compound  space group  system  functional  remark  result
tetragonal TiSrO3  No. 140  cobalt-on-titanium substitution, charge -1, spin 2, about C1 symmetry, nucleus: Ti with 6 O at 1.87 to 2.06 Å, 3.88 Å from the atom with the most spin  r²SCAN on HSE06 geometries  not checked against measurements; the ground state is unsure; some of the distortion may be the host's own; the sign means little, as η is near 1  quadrupole coupling eQVzz/h of ⁴⁷Ti -5.11 MHz
reaction in water of the HF2⁻ anion with the silicon nitride model compound Si(OH)3-NH2 to break the Si–N bond  -  2 added explicit waters, c(etchant) = 1 mol/L, along the associative path  DLPNO-CCSD(T)/CBS//B3LYP-D4 plus ωB97M-V/SMD solvation  this method missed its lab check; ωB97M-V's Si-N barriers are far below those from measured etch rates  Gibbs energy barrier at 25 °C (largest rise from the reactants or any minimum reached first) 46.7 kJ/mol; log10 of the Eyring rate per bond in s⁻¹ (25 °C, 1 mol/L of etchant) 4.6
transition state of fluorine in-diffusion at the scandium-terminated ScSi(010) surface  -  axes c < a < b, the most weakly bound atom of an adsorbed layer of 10.3 F atoms/nm² (6 per cell), with the others left on the surface, between its most stable site on the surface and that up to 2.15 Å deep  rev-vdW-DF2  rough, as the saddle is mainly a motion of other atoms; the saddle leads to a state with another adatom moved  vibrational frequency of F in the fixed host (lower of two modes across the path) 139 cm⁻¹; vibrational frequency of F in the fixed host (higher of two modes across the path) 447 cm⁻¹
amorphous oxide of In and Zn in the atomic ratio 1:5  -  In atom (bonded to 6 O; 2.68 Å from the defect) at an O vacancy holding two H (charge +2; as one H on metal and a hydroxyl; the missing O was bonded to 2 In and 2 Zn; nearest metals Zn at 1.8 Å, In at 2.4 Å, In at 2.4 Å, Zn at 2.8 Å and Zn at 3.6 Å)  r2SCAN  such values missed their lab check, which had only other elements; a learned potential made the glass; the sign means little, as η is near 1  quadrupole coupling C_Q of ¹¹⁵In 185 MHz; field-gradient asymmetry η 1
gaseous In(C5Me5)Me  -  name: methyl(pentamethylcyclopentadienyl)indium  binary-encounter-Bethe (BEB) theory on Hartree-Fock orbitals with an ωB97M-V threshold  this method missed its lab check  peak total electron-impact ionization cross section 31.7 Å²
gaseous Fe(C9H10BN6)2 (C9H10BN6 has SMILES c1cnn([BH-](n2cccn2)n2cccn2)c1)  -  corresponding to the crystal of space group P21/c with a primitive cell of 4 formula units  rev-vdW-DF2  -  dipole moment 0.00 D; mean Fe-N bond length 1.938 Å
reaction Al(iPr-amd)* → Al* + iPr-amd* on Al-terminated NiAl(100)  -  iPr-amd: N,N'-diisopropylacetamidinate  RPBE//rev-vdW-DF2  -  activation barrier from the adsorbed reactant 0.25 eV
SiO2  No. 136  rutile-type, tension parallel to [001] (other stress components fully relaxed)  r2SCAN  past the first instability in r2SCAN  shortest Si-O distance (among the unstrained crystal's neighbours, at the highest stress) 1.67 Å; longest Si-O distance (among the unstrained crystal's neighbours, at the highest stress) 2.02 Å
amorphous Ga-Zn oxide (Ga:Zn = 1:1)  -  Zn atom (neighbours O at 1.91, 1.98, 2.00 and 2.04 Å; nearest metal Ga at 3.11 Å; 2.27 Å from the defect) at interstitial H (charge +1; as a hydroxyl; nearest metals Zn at 2.3 Å, Ga at 2.3 Å, Zn at 2.4 Å, Ga at 2.6 Å and Ga at 2.6 Å)  r²SCAN ΔSCF  not checked against measurements; a learned potential made the glass; without the cell's charged background, about 0.2 eV higher per unit of positive charge  core-level Zn 2p binding-energy shift (relative to its element's mean in the defect-free film) 0.11 eV
Si-doped AlAs (F-43m, 6.8×10²⁰ cm⁻³, 3.12% of Al sites substituted)  -  periodically repeated neutral dopants, lattice constants fixed at the undoped r2SCAN values, no SOC  HSE06 on r²SCAN geometries  not checked against measurements  Fermi level above the conduction band edge (undoped host with as many electrons in rigid bands) 0.337 eV; density of states at the Fermi level (undoped host with as many electrons in rigid bands) 3.5e+21 per eV per cm³
aqueous-phase reaction of OH⁻ and N(CH3)4⁺ with the silicon cluster model Si(SiH3)2F-SiH3 that breaks the Si–Si bond  -  associative reaction path, 1 M etchant as a preformed complex, 3 added explicit waters  ωB97M-V/SMD//B3LYP-D4  this method missed its lab check  Gibbs energy barrier at 25 °C (largest rise from the reactants or any minimum reached first) 25.6 kJ/mol; log10 of the Eyring rate per bond in s⁻¹ (25 °C, 1 mol/L of preassociated etchant) 8.3
(100) face of MgO with no adsorbed species  -  one impact of a neutral 35 eV Ar atom, incident along the normal, aimed at a point 0.1 Å from the middle of the widest gap between the top atoms, on a line that passes 1.40 Å from O at the top and 1.45 Å from Mg at the top, slab at 0 K, at the moment of the greatest force on the projectile  r2SCAN  not checked against measurements; one trajectory, not a mean  potential energy (relative to the slab at rest and the projectile far away) 14.91 eV